When tetragonal RuNiCu₃ (I4mm) is calculated with MACE-MPA-0 (machine-learned potential), the elastic stiffness constant C44 is 101.4 GPa, the νH is 0.334, the longitudinal wave speed cL in a polycrystal is 5.078 km/s, the transverse acoustic velocity vT in polycrystalline form is 2.538 km/s and the θD^el is 368.4 K.